| formula | symmetry | system | theory | remark | result |
|---|---|---|---|---|---|
| bare Mo(110) | - | reaction SiH3(NiPr2) → SiH2(NiPr2)* + H* (SiH3(NiPr2) = (diisopropylamino)silane) at a full inhibitor layer of (dimethylamino)trimethylsilane (bound by SiMe3(NMe2) → SiC5H14N* + ½ H2; 2.0 per nm²), less one molecule per cell,, 1.54 nm² cell, gas at 10 Pa | transition-state theory on r2SCAN+rVV10 | not checked against measurements; an upper limit; other bonds change too; with estimated vibrations | log10 of the site-normalised net rate (s⁻¹) at 150 °C, parallel reactions not considered 4.3; log10 of the site-normalised net rate (s⁻¹) at 250 °C, parallel reactions not considered 4.3; log10 of the site-normalised net rate (s⁻¹) at 350 °C, parallel reactions not considered 4.3 |
| S-phase Al₂CuMg | - | - | RPBE + Boltzmann transport | the same calculation in r2SCAN missed its lab check | λa at 295 K, electron mean free path from (ρλ)_a/ρph,a 19.1 nm; electron mean free path λ along b at 295 K, from the ρλ product and the phonon-limited resistivity 17.9 nm; λc at 295 K, electron mean free path from (ρλ)_c/ρph,c 19.4 nm; current-weighted electron mean free path along the a axis at 295 K 21.1 nm; current-weighted average electronic mean free path in the b direction at 295 K 19.7 nm; current-weighted electron mean free path along the c axis at 295 K 21.4 nm |
| a-SiO₂ with 4.1 OH/nm² | - | etch step (*O)2SiF2 + HCl(g) + H2O(g) → (*O)SiClF2 + *OH + H2O(g) (HCl breaking the Si-O back bond, with H2O as the proton's relay; once the site has reacted with 1 HF), initial Si site coordination: 2 F at 1.57/1.58 Å + 2 O at 1.59/1.61 Å, A_cell = 1.45 nm² | r2SCAN+rVV10 | one patch of a glass that a learned potential made; one site of one small amorphous model; the surface is metastable, as it has a lower form | Bader charge on the reacting Si atom in the transition state 3.32 e; Bader charge on the reacting Cl atom in the transition state -0.76 e |
| corundum (aluminum oxide) | - | complex formed by gallium at the aluminum position and carbon at the aluminum position, charge +1, C1 symmetry, local vibrational mode: the 3rd highest of 3, mostly of atoms other than the defect's C | DFT-r2SCAN | its lab check passed, but had no case like this | ω_harm 1048 1/cm |
| adsorbate-free W(110) surface | - | ordered monolayer of the phosphonic acid C2H7O3P (R-PO(OH)2 → RPO3H* + ½ H2, R = ethyl), 3.54 × 10¹⁴ molecules/cm², 1 per cell | BEEF-vdW on rev-vdW-DF2 geometries | not checked against measurements | energy change per molecule on reaction of the gas with the uncoated surface (negative if energy is released) -2.34 eV; φ (uncoated substrate) 5.05 eV |
| SiHMe3 adsorbed on bare β-Ga2O3(010) | - | coverage 0.73 per nm², intact | r2SCAN+rVV10 | the surface is metastable, as it has a lower form; at best metastable, as a reacted form is lower in r2SCAN+rVV10 | net Bader charge of the adsorbate 0.15 e; E_vac(after adsorption) − E_vac(before adsorption) -0.93 eV |
| gas-phase reaction Al(CH3CH(CH3)O)Cl2 → AlCl2 + CH3CH(CH3)O | - | - | rev-vdW-DF2//PBE0-D3(BJ) | not checked against measurements | ΔH_298K of reaction 443.7 kJ/mol |
| gas-phase reaction Ru(CH2CHCHCH2)(CO)3 → Ru(CO)3 + CH2CHCHCH2 | - | - | a collision-limit estimate on CCSD(T)//PBE0-D3(BJ) with Lindemann falloff | not checked against measurements | log10(k_max / s⁻¹) at 300 °C in 100 Pa N₂, with k_max an upper bound on the rate constant -5.1 |
| the gas-phase dissociative electron attachment e⁻ + SnHF2 → SnF2 + H⁻ | - | - | r2SCAN-D4//ωB97X-D3(BJ) | not checked against measurements | thermochemical threshold at 0 K 0.26 eV |
| formation of Ir(CH₃C(O)CC(CH₃)O)(acac)* and OH* from Ir(acac)2* and O* on Ir(211) | - | acac: acetylacetonate | harmonic transition-state theory on RPBE//rev-vdW-DF2 | the barrier may be too low, as DFT didn't follow the whole path; the barrier may be far too high, as the path may not begin at the reactant's lowest pose | log10 of the forward rate coefficient in s⁻¹ per surface site at 200 °C, for unit coverages of the reactants -9.4; log10 of the forward rate coefficient in s⁻¹ per surface site at 300 °C, for unit coverages of the reactants -5.5; log10 of the forward rate coefficient in s⁻¹ per surface site at 400 °C, for unit coverages of the reactants -2.8; 300 °C reverse rate constant per site at unit coverages, log10(k/s⁻¹) -10.3 |
| the gas-phase dissociative electron attachment e⁻ + GeMe2F → GeMeF⁻ + CH3 | - | - | B2GP-PLYP-D3(BJ)//ωB97X-D3(BJ) | not checked against measurements | thermochemical threshold at 0 K 1.02 eV |
| gaseous GaMe2(StBu) | - | name: (tert-butanethiolato)dimethylgallium | ωB97M-V//ωB97X-D3(BJ) | - | energy change of the cation on relaxation from the neutral geometry -0.52 eV |
| reaction AlH(N(CH3)3)* → Al(N(CH3)3)* + H* on Al-terminated Al3Ta(110) | - | - | r2SCAN+rVV10//rev-vdW-DF2 | this method puts whole depositions too far uphill | reaction energy with each species adsorbed separately 0.58 eV |
| amorphous mixed oxide of indium, gallium and zinc in the atomic proportions 1:3:6 | - | O atom (bonded to 1 Ga and 3 Zn; 2.46 Å from the defect) at an O vacancy (charge 0; the missing O was bonded to 1 Ga and 2 Zn; nearest metals Ga at 1.5 Å, Zn at 1.6 Å, Zn at 2.6 Å, Ga at 2.9 Å and Zn at 3.7 Å) | LAK on r2SCAN geometries | such values missed their lab check; a learned potential made the glass; includes a lasting rearrangement of the glass | ¹⁷O quadrupolar coupling constant C_Q 1.05 MHz |
| MoP | P-6m2 | - | r2SCAN+SOC + Boltzmann transport | the same calculation in r2SCAN missed its lab check | λa at 295 K, electron mean free path from (ρλ)_a/ρph,a 10.5 nm; λc at 295 K, electron mean free path from (ρλ)_c/ρph,c 10.1 nm; current-weighted electron mean free path along the a axis at 295 K 10.8 nm; current-weighted electron mean free path along the c axis at 295 K 10.8 nm |
| NH₃ attack on a SiF₃-OSiH₃ cluster representing SiO₂ with Si–O bond rupture in aqueous medium | - | 3 extra explicit H2O, [etchant] = 1 M, associative pathway | PBE0-D3(BJ)/SMD//B3LYP-D4 | this method missed its lab check | free energy of the pre-reaction complex with respect to the isolated reactants at 25 °C 33.9 kJ/mol; G_rel of the 1st intermediate (adduct, T = 25 °C, referenced to separated reactants) 9.5 kJ/mol; free energy of the second transition state (formation of the Si–N bond) relative to the isolated reactants at 25 °C 42.6 kJ/mol; G(INT2, adduct) − G(separated reactants) at 25 °C -7.1 kJ/mol; ΔG(separated reactants → TS3) at 25 °C with 2 H transfers in TS3 19.1 kJ/mol; relative free energy ΔG of the adduct INT3 at 25 °C with the separated reactants as reference 12.0 kJ/mol |
| magnesium aluminum oxide spinel | - | chromium at the magnesium position | DFT-HSE06 | a charge may not be stable; the carriers may be the host's own; this method missed its lab check | highest stable defect charge state 3 e |
| a-TiO₂ (4.1 OH/nm²) | - | MoCl5 adsorbed on a full inhibitor layer of trimethoxy(propyl)silane (bound by Si(nPr)(OMe)3 + H* → SiC5H13O2* + CH4O; 2.0 per nm²), 1.46 nm² supercell | transition-state theory on HSE06-D3(BJ)//r2SCAN+rVV10 | not checked against measurements; one patch of a glass that a learned potential made; with estimated vibrations | Ea(molecular desorption, 400 °C) in the Arrhenius rate law 0.72 eV; log10 of the rate coefficient for molecular desorption in s⁻¹ at 250 °C 9.5; log10 of the rate coefficient for molecular desorption in s⁻¹ at 400 °C 11.1; log10 of the rate coefficient for molecular desorption in s⁻¹ at 550 °C 12.1 |
| a-HfO₂ (6.7 OH/nm²) | - | C atom (bonded to 3 H and In; one of 3 alike) of intact adsorbed InMe3, adsorbed at an areal density of 0.84/nm² | PBEsol ΔSCF on r2SCAN+rVV10 geometries | its lab check passed, but had no case like this; one small patch, and a learned potential made the glass | C 1s core-electron binding energy (CEBE) from the adsorbate-free substrate's vacuum level on a scale anchored to one measured line 287.36 eV |
| interstitial H in non-crystalline In₂O₃ | - | averaged over samples, Fermi level at EC, chemical potential from ½H₂ | HISS | a learned potential made the glass; not checked against measurements | formation energy at the most stable site in charge state +1 -1.37 eV; formation energy E_f at the most favorable site for charge -1, with the -1 state restricted to the hydride 0.63 eV |
| the gas-phase dissociation AlH(AsH3) → Al(AsH3) + H | - | - | r2SCAN-D4//ωB97X-D3(BJ) | not checked against measurements; the neutral has a lower form | ΔE_diss(0 K) 2.84 eV |
| Mo-doped polar orthorhombic (Pca2_1) ZrO₂ with Mo on 12.5% of the cation sites and compensating vacancies on 6.25% of the cation sites | - | cell and ions relaxed to zero stress, single Zr₂₆Mo₄O₆₄ SQS cell | DFT-HSE06 | not checked against measurements; the polar phase is strongly distorted | mean optical dielectric constant 4.66 |
| aqueous-phase hydrolytic cleavage of the Si–F bond of SiH₃-F with H₃O⁺ as the acid | - | 3 extra explicit H2O, [etchant] = 1 M, associative pathway | ωB97M-V/SMD//B3LYP-D4 | this method missed its lab check; no saddle was found, so a constrained structure stands in for it; probably too high, as the hydronium must stay beside the bond | electronic energy of the Si–O bond-forming first transition state with respect to the separated reactants 0.0 kJ/mol |
| ZrN (zirconium mononitride) | Fm-3m | freestanding 0.23 nm (100) film, conduction along [011] at 300 K, thickness of 1 atomic plane | PBEsol + non-self-consistent spin-orbit coupling on rescaled r2SCAN geometries | not checked against measurements; a slightly lower magnetic state may exist | width-normalized ballistic conductance at ΔEF = -0.2 eV 3.52 G₀/nm; width-normalized ballistic conductance at ΔEF = -0.1 eV 4.11 G₀/nm; width-normalized ballistic conductance at ΔEF = +0.1 eV 5.02 G₀/nm; width-normalized ballistic conductance at ΔEF = +0.2 eV 5.43 G₀/nm |